Within HSE06, an isolated sheet of Pt2MnSe6 is found to have a VBM depth below vacuum of 5.8 eV.
the Tl3ClBr2 (001) surface (space group #71) (d_slab = 13.7 Å) was studied in r2SCAN+rVV10, where its VBM depth below vacuum equals 5.6 eV.
the SnSc4C2Se (11-20) surface (space group #187) (d_slab = 5.1 Å) was studied in r2SCAN, where its VBM depth below vacuum equals 3.6 eV.
Within LAK, the (010) surface of LiCN (space group Pnma) (9.1 Å film) is found to have a VBM depth below vacuum of 8.1 eV.